Relaxed structures from a DFT study of Si on As's site at the Ga core of the Lomer edge dislocation in GaAs (F-43m)

They can include metastable forms and reference structures, such as a clean host or a free molecule. Learned potentials proposed many of the starting structures, and made any amorphous part.

The defect in the dipole's cell (As279Ga280Si, net moment 1 μB), relaxed in r2SCAN:
560
Lattice="19.9079 -20.1493 -2.0116 19.9108 20.1493 1.9971 0 0 16.0337" pbc="T T T"
Ga 19.945 -18.005 -0.009
As 22.041 -16.575 -0.012
As 18.068 -16.512 -0.008
Ga 20.441 -12.254 -0.01
Ga 24.435 -12.296 -0.013
Ga 16.543 -12.138 -0.006
Ga 12.627 -11.973 -0.003
As 26.514 -10.895 -0.012
As 18.532 -10.755 -0.008
As 22.456 -10.82 -0.012
As 10.612 -10.666 -0.002
As 14.634 -10.671 -0.005
Ga 8.624 -6.665 -0.001
Ga 12.601 -6.659 -0.003
Ga 16.503 -6.561 -0.006
Ga 20.373 -6.478 -0.009
Ga 24.381 -6.474 -0.011
Ga 28.47 -6.385 -0.012
Ga 32.582 -6.383 -0.012
As 10.605 -5.349 -0.003
As 6.721 -5.211 -0.002
As 14.511 -5.217 -0.004
As 18.361 -5.036 -0.008
As 22.323 -5.03 -0.009
As 26.359 -4.979 -0.011
As 34.692 -4.977 -0.012
As 30.525 -4.858 -0.012
Ga 9.425 -1.212 0.001
Ga 11.858 -1.248 -0.002
Ga 5.647 -0.767 0
Ga 15.68 -0.814 -0.006
Ga 1.543 -0.738 -0.001
Ga 19.696 -0.742 -0.008
Ga 23.731 -0.699 -0.009
Ga 37.319 -0.698 -0.013
Ga 27.82 -0.622 -0.01
Ga 33.229 -0.621 -0.012
Ga 8.19 1.838 1.949
As 19.549 -19.405 1.996
Ga 18.288 -15.096 1.996
Ga 22.258 -15.15 1.992
As 20.328 -13.678 1.994
As 24.348 -13.749 1.991
As 16.472 -13.516 1.998
Ga 18.533 -9.361 1.996
Ga 22.458 -9.373 1.993
Ga 26.503 -9.404 1.991
Ga 10.612 -9.323 2.001
Ga 14.626 -9.323 1.999
As 8.601 -8.009 2.002
As 12.619 -8.005 1.999
As 16.581 -7.93 1.998
As 20.475 -7.902 1.995
As 24.467 -7.935 1.993
As 28.513 -7.883 1.992
Ga 10.627 -4.021 2.004
Ga 14.401 -3.86 2.004
Ga 6.841 -3.845 2.001
Ga 18.167 -3.623 1.996
Ga 22.135 -3.598 1.995
Ga 26.224 -3.523 1.993
Ga 34.828 -3.521 1.992
Ga 30.525 -3.364 1.993
As 8.793 -2.497 1.993
As 12.455 -2.512 2.011
As 5.114 -2.195 1.982
As 16.12 -2.209 1.998
As 20.056 -2.148 1.997
As 24.063 -2.119 1.995
As 36.988 -2.118 1.991
As 28.225 -2.024 1.994
As 32.825 -2.024 1.992
Ga 13.04 1.922 1.999
Ga 4.056 2.087 1.992
Ga 17.182 2.1 1.997
Ga 21.194 2.146 1.996
Ga 25.129 2.206 1.996
Ga 35.918 2.206 1.99
Ga 28.79 2.684 1.994
Ga 32.255 2.682 1.993
As 10.627 3.099 2.006
As 6.248 3.437 2
As 14.997 3.464 1.999
As 19.101 3.584 1.998
As 23.07 3.638 1.997
As 26.768 3.936 1.995
As 34.277 3.935 1.993
As 30.523 4.281 1.994
Ga 8.603 7.701 1.996
Ga 12.638 7.713 1.999
Ga 16.712 7.864 1.999
Ga 20.702 7.901 1.998
Ga 24.594 8.011 1.996
Ga 28.508 8.176 1.996
As 10.617 9.233 1.999
As 14.632 9.263 1.999
As 18.688 9.337 1.999
As 22.608 9.399 1.997
As 26.5 9.476 1.997
Ga 24.639 13.595 1.997
Ga 16.764 13.68 1.999
Ga 20.773 13.678 1.998
As 18.821 15.124 1.998
As 22.781 15.12 1.997
Ga 19.946 -18.005 4.001
As 22.041 -16.571 3.997
As 18.068 -16.511 4
Ga 20.441 -12.254 3.998
Ga 24.434 -12.293 3.995
Ga 16.543 -12.138 4.002
Ga 12.628 -11.972 4.005
As 26.514 -10.893 3.996
As 18.532 -10.755 4
As 22.455 -10.819 3.997
As 10.612 -10.666 4.006
As 14.634 -10.671 4.002
Ga 8.626 -6.666 4.006
Ga 12.601 -6.664 4.004
Ga 16.505 -6.563 4.004
Ga 20.373 -6.478 3.999
Ga 24.381 -6.474 3.998
Ga 28.469 -6.385 3.997
Ga 32.581 -6.383 3.996
As 10.609 -5.355 4.007
As 6.721 -5.213 4.003
As 14.511 -5.222 4.007
As 18.361 -5.037 4.001
As 22.323 -5.03 3.999
As 26.359 -4.979 3.998
As 34.691 -4.977 3.996
As 30.525 -4.858 3.997
Ga 9.394 -1.234 4.008
Ga 11.831 -1.229 4.007
Ga 5.555 -0.829 4.001
Ga 15.68 -0.817 4.002
Ga 1.539 -0.742 4.007
Ga 19.695 -0.742 4.001
Ga 23.73 -0.699 4
Ga 37.319 -0.698 3.995
Ga 27.82 -0.622 3.998
Ga 33.229 -0.621 3.996
As 7.739 0.533 4.007
As 13.486 0.533 4
As 3.674 0.689 4.003
As 17.559 0.696 4.001
As 21.59 0.745 4.001
As 25.624 0.818 4
As 35.425 0.818 3.995
As 29.279 1.346 3.999
As 31.766 1.344 3.998
Ga 10.63 4.625 3.997
Ga 6.405 4.892 3.996
Ga 14.835 4.908 4.002
Ga 18.887 5.008 4.002
Ga 22.851 5.055 4.001
Ga 26.678 5.309 4
Ga 34.368 5.308 3.997
Ga 30.523 5.581 3.998
As 8.585 6.199 4.002
As 12.658 6.213 4.006
As 16.798 6.41 4.003
As 20.815 6.478 4.002
As 24.664 6.634 4
As 28.514 6.842 4
As 32.532 6.842 3.998
Ga 10.618 10.738 4.003
Ga 14.643 10.753 4.003
Ga 18.687 10.783 4.003
Ga 22.608 10.794 4.001
Ga 26.509 10.823 4
As 16.677 12.22 4.003
As 24.559 12.224 4
As 12.63 12.269 4.004
As 20.668 12.253 4.001
Ga 22.99 16.533 4.003
Ga 19.013 16.556 4.002
As 21.092 18.003 4
As 19.549 -19.404 6.005
Ga 18.287 -15.095 6.005
Ga 22.257 -15.148 6.002
As 20.327 -13.677 6.003
As 24.347 -13.746 6
As 16.472 -13.515 6.007
Ga 18.534 -9.362 6.005
Ga 22.457 -9.372 6.002
Ga 26.503 -9.403 6.001
Ga 10.612 -9.323 6.01
Ga 14.626 -9.326 6.008
As 8.601 -8.009 6.011
As 12.621 -8.008 6.008
As 16.582 -7.933 6.008
As 20.474 -7.902 6.003
As 24.467 -7.935 6.002
As 28.512 -7.882 6.001
Ga 10.619 -4.025 6.013
Ga 6.841 -3.857 6.011
Ga 14.392 -3.857 6.008
Ga 18.165 -3.624 6.005
Ga 22.134 -3.598 6.004
Ga 26.223 -3.523 6.002
Ga 34.827 -3.522 6.001
Ga 30.525 -3.365 6.001
As 8.792 -2.512 6.009
As 12.442 -2.509 6.01
As 5.113 -2.213 6.01
As 16.117 -2.211 6.006
As 20.054 -2.148 6.005
As 24.062 -2.119 6.004
As 36.987 -2.117 5.999
As 28.225 -2.024 6.002
As 32.824 -2.024 6.001
Ga 8.183 1.897 6.011
Ga 13.049 1.909 6.007
Ga 4.053 2.091 6.008
Ga 17.181 2.098 6.005
Ga 21.193 2.146 6.005
Ga 25.129 2.207 6.005
Ga 35.919 2.207 5.999
Ga 28.79 2.684 6.003
Ga 32.255 2.683 6.002
As 10.619 3.102 6.007
As 6.239 3.458 6.006
As 14.995 3.465 6.007
As 19.1 3.584 6.006
As 23.069 3.638 6.006
As 26.768 3.936 6.004
As 34.278 3.935 6.001
As 30.523 4.281 6.003
Ga 8.602 7.705 6.005
Ga 12.638 7.715 6.008
Ga 16.711 7.864 6.007
Ga 20.702 7.901 6.006
Ga 24.594 8.012 6.005
Ga 28.508 8.177 6.004
As 10.617 9.235 6.008
As 14.632 9.264 6.008
As 18.688 9.337 6.007
As 22.608 9.399 6.005
As 26.501 9.477 6.005
Ga 24.639 13.593 6.004
Ga 16.764 13.68 6.007
Ga 20.77 13.676 6.006
As 18.82 15.124 6.006
As 22.78 15.116 6.004
Ga 19.945 -18.004 8.01
As 22.041 -16.57 8.007
As 18.068 -16.511 8.009
Ga 20.441 -12.254 8.008
Ga 24.433 -12.292 8.006
Ga 16.542 -12.138 8.012
Ga 12.627 -11.972 8.014
As 26.514 -10.893 8.006
As 18.533 -10.756 8.009
As 22.455 -10.818 8.006
As 10.612 -10.665 8.015
As 14.634 -10.671 8.013
Ga 8.629 -6.668 8.016
Ga 12.601 -6.667 8.013
Ga 16.502 -6.561 8.011
Ga 20.372 -6.478 8.008
Ga 24.381 -6.474 8.007
Ga 28.469 -6.385 8.006
Ga 32.581 -6.383 8.005
As 10.614 -5.359 8.014
As 6.722 -5.219 8.015
As 14.508 -5.22 8.012
As 18.361 -5.037 8.009
As 22.323 -5.03 8.008
As 26.359 -4.979 8.006
As 34.691 -4.977 8.005
As 30.524 -4.859 8.005
Ga 9.398 -1.236 8.013
Ga 11.834 -1.234 8.014
Ga 5.548 -0.824 8.016
Ga 15.682 -0.82 8.011
Ga 1.536 -0.743 8.017
Ga 19.695 -0.743 8.009
Ga 23.73 -0.699 8.008
Ga 37.319 -0.698 8.004
Ga 27.82 -0.622 8.007
Ga 33.229 -0.621 8.005
As 7.744 0.525 8.013
As 13.486 0.53 8.012
As 3.671 0.692 8.015
As 17.559 0.695 8.01
As 21.589 0.745 8.009
As 25.624 0.818 8.009
As 35.425 0.819 8.003
As 29.279 1.346 8.007
As 31.766 1.345 8.006
Ga 10.621 4.624 8.012
Ga 6.404 4.901 8.011
Ga 14.833 4.907 8.011
Ga 18.886 5.008 8.01
Ga 22.851 5.055 8.01
Ga 26.678 5.309 8.008
Ga 34.368 5.309 8.005
Ga 30.523 5.581 8.007
As 8.584 6.204 8.012
As 12.654 6.21 8.012
As 16.796 6.41 8.011
As 20.814 6.478 8.01
As 24.664 6.634 8.009
As 28.514 6.843 8.008
As 32.532 6.843 8.006
Ga 10.618 10.739 8.012
Ga 14.644 10.754 8.012
Ga 18.686 10.782 8.011
Ga 22.608 10.793 8.009
Ga 26.51 10.823 8.009
As 16.677 12.22 8.012
As 24.56 12.223 8.008
As 12.629 12.269 8.012
As 20.667 12.251 8.01
Ga 22.977 16.525 8.01
Ga 19.009 16.554 8.011
As 21.088 18.003 8.009
As 19.549 -19.405 10.014
Ga 18.287 -15.095 10.014
Ga 22.258 -15.149 10.013
As 20.327 -13.677 10.012
As 24.347 -13.747 10.009
As 16.472 -13.515 10.016
Ga 18.534 -9.362 10.013
Ga 22.458 -9.373 10.011
Ga 26.503 -9.404 10.011
Ga 10.612 -9.322 10.021
Ga 14.626 -9.325 10.018
As 8.601 -8.008 10.022
As 12.62 -8.007 10.02
As 16.582 -7.932 10.014
As 20.475 -7.903 10.012
As 24.467 -7.935 10.011
As 28.513 -7.883 10.01
Ga 10.62 -4.024 10.017
Ga 6.841 -3.857 10.019
Ga 14.392 -3.857 10.015
Ga 18.165 -3.624 10.014
Ga 22.134 -3.598 10.012
Ga 26.223 -3.523 10.011
Ga 34.827 -3.522 10.009
Ga 30.525 -3.365 10.01
As 8.791 -2.511 10.015
As 12.443 -2.509 10.02
As 5.113 -2.212 10.021
As 16.117 -2.211 10.016
As 20.054 -2.148 10.014
As 24.062 -2.119 10.012
As 36.987 -2.117 10.008
As 28.225 -2.024 10.011
As 32.825 -2.024 10.009
Ga 8.182 1.899 10.017
Ga 13.049 1.91 10.017
Ga 4.052 2.092 10.021
Ga 17.182 2.098 10.014
Ga 21.193 2.146 10.013
Ga 25.129 2.207 10.013
Ga 35.919 2.207 10.007
Ga 28.79 2.684 10.011
Ga 32.255 2.683 10.01
As 10.619 3.102 10.018
As 6.239 3.459 10.015
As 14.995 3.465 10.016
As 19.1 3.584 10.014
As 23.069 3.638 10.014
As 26.768 3.936 10.012
As 34.277 3.935 10.01
As 30.523 4.281 10.011
Ga 8.603 7.706 10.02
Ga 12.638 7.715 10.016
Ga 16.711 7.864 10.015
Ga 20.702 7.901 10.014
Ga 24.594 8.012 10.013
Ga 28.508 8.177 10.013
As 10.617 9.235 10.017
As 14.632 9.264 10.015
As 18.688 9.336 10.015
As 22.608 9.399 10.014
As 26.501 9.477 10.014
Ga 24.638 13.59 10.014
Ga 16.763 13.68 10.016
Ga 20.769 13.674 10.015
As 18.819 15.123 10.015
As 22.779 15.114 10.014
Ga 19.945 -18.005 12.019
As 22.04 -16.574 12.016
As 18.068 -16.512 12.018
Ga 20.441 -12.254 12.016
Ga 24.434 -12.296 12.016
Ga 16.543 -12.137 12.02
Ga 12.627 -11.972 12.022
As 26.514 -10.895 12.015
As 18.532 -10.755 12.018
As 22.456 -10.82 12.015
As 10.612 -10.666 12.024
As 14.634 -10.671 12.022
Ga 8.626 -6.665 12.027
Ga 12.6 -6.661 12.024
Ga 16.505 -6.564 12.017
Ga 20.373 -6.478 12.016
Ga 24.381 -6.474 12.015
Ga 28.469 -6.385 12.014
Ga 32.582 -6.383 12.013
As 10.607 -5.352 12.024
As 6.72 -5.213 12.026
As 14.512 -5.222 12.018
As 18.361 -5.037 12.018
As 22.323 -5.03 12.016
As 26.359 -4.979 12.015
As 34.691 -4.977 12.013
As 30.525 -4.859 12.014
Ga 9.394 -1.231 12.018
Ga 11.831 -1.228 12.021
Ga 5.553 -0.827 12.031
Ga 15.68 -0.818 12.02
Ga 1.538 -0.742 12.026
Ga 19.695 -0.742 12.018
Ga 23.73 -0.699 12.016
Ga 37.319 -0.698 12.012
Ga 27.82 -0.622 12.015
Ga 33.229 -0.621 12.013
As 7.738 0.535 12.018
As 13.485 0.533 12.024
As 3.672 0.691 12.025
As 17.559 0.696 12.018
As 21.589 0.745 12.017
As 25.624 0.818 12.017
As 35.425 0.819 12.011
As 29.279 1.346 12.015
As 31.766 1.345 12.014
Ga 10.629 4.625 12.027
Ga 6.403 4.895 12.026
Ga 14.834 4.908 12.021
Ga 18.886 5.008 12.019
Ga 22.851 5.055 12.018
Ga 26.678 5.309 12.016
Ga 34.368 5.309 12.014
Ga 30.523 5.581 12.015
As 8.585 6.2 12.022
As 12.657 6.213 12.018
As 16.798 6.41 12.02
As 20.815 6.478 12.019
As 24.664 6.634 12.017
As 28.514 6.842 12.017
As 32.532 6.843 12.015
Ga 10.618 10.738 12.022
Ga 14.643 10.752 12.02
Ga 18.686 10.782 12.02
Ga 22.608 10.793 12.018
Ga 26.51 10.823 12.019
As 16.676 12.219 12.02
As 24.559 12.223 12.019
As 12.629 12.269 12.021
As 20.667 12.251 12.019
Ga 22.977 16.525 12.019
Ga 19.009 16.554 12.019
As 21.088 18.003 12.019
As 19.548 -19.407 14.022
Ga 18.288 -15.096 14.022
Ga 22.258 -15.149 14.02
As 24.352 -13.753 14.018
As 20.328 -13.678 14.02
As 16.472 -13.516 14.024
Ga 18.533 -9.361 14.022
Ga 22.458 -9.373 14.019
Ga 26.502 -9.404 14.018
Ga 10.611 -9.322 14.028
Ga 14.626 -9.323 14.026
As 8.6 -8.009 14.029
As 12.618 -8.004 14.027
As 16.581 -7.93 14.023
As 20.475 -7.902 14.021
As 24.467 -7.935 14.019
As 28.513 -7.883 14.018
Ga 10.626 -4.016 14.028
Ga 14.4 -3.86 14.02
Ga 6.841 -3.845 14.028
Ga 18.167 -3.623 14.022
Ga 22.135 -3.598 14.02
Ga 26.224 -3.523 14.019
Ga 34.828 -3.521 14.017
Ga 30.525 -3.365 14.018
As 8.789 -2.491 14.033
As 12.455 -2.51 14.019
As 16.12 -2.209 14.024
As 20.055 -2.148 14.022
As 24.063 -2.119 14.021
As 36.988 -2.118 14.016
As 28.225 -2.024 14.019
As 32.825 -2.024 14.017
Ga 13.04 1.921 14.025
Ga 4.055 2.089 14.036
Ga 17.182 2.1 14.023
Ga 21.194 2.146 14.021
Ga 25.13 2.206 14.021
Ga 35.918 2.207 14.016
Ga 28.79 2.684 14.019
Ga 32.255 2.682 14.019
As 10.626 3.099 14.019
As 6.246 3.441 14.018
As 14.997 3.464 14.024
As 19.101 3.584 14.023
As 23.07 3.638 14.022
As 26.768 3.936 14.02
As 34.277 3.935 14.018
As 30.523 4.281 14.019
Ga 8.603 7.701 14.029
Ga 12.638 7.713 14.025
Ga 16.712 7.864 14.024
Ga 20.702 7.901 14.023
Ga 24.594 8.011 14.022
Ga 28.508 8.177 14.021
As 10.617 9.234 14.025
As 14.632 9.263 14.024
As 18.688 9.337 14.024
As 22.608 9.399 14.022
As 26.5 9.476 14.022
Ga 24.638 13.593 14.023
Ga 16.763 13.68 14.024
Ga 20.77 13.675 14.023
As 18.819 15.123 14.023
As 22.779 15.116 14.024
As 5.113 -2.194 14.05
Ga 8.185 1.843 14.077
Si 7.776 0.505 16.025
As 13.488 0.536 16.03
As 3.678 0.671 16.031
As 17.561 0.696 16.026
As 21.59 0.745 16.026
As 25.624 0.818 16.026
As 35.424 0.818 16.02
As 29.279 1.346 16.024
As 31.766 1.344 16.023
Ga 10.634 4.615 16.029
Ga 6.405 4.878 16.028
Ga 14.836 4.907 16.028
Ga 18.887 5.008 16.027
Ga 22.851 5.054 16.026
Ga 26.678 5.309 16.025
Ga 34.368 5.308 16.022
Ga 30.523 5.581 16.024
As 8.586 6.192 16.029
As 12.658 6.211 16.029
As 16.799 6.411 16.028
As 20.815 6.478 16.027
As 24.664 6.634 16.026
As 28.514 6.842 16.025
As 32.532 6.842 16.023
Ga 10.618 10.738 16.029
Ga 14.643 10.753 16.029
Ga 18.687 10.782 16.028
Ga 22.608 10.793 16.026
Ga 26.509 10.823 16.027
As 16.677 12.22 16.029
As 24.559 12.224 16.027
As 12.63 12.269 16.029
As 20.668 12.252 16.028
Ga 22.99 16.534 16.026
Ga 19.012 16.555 16.027
As 21.091 18.002 16.027
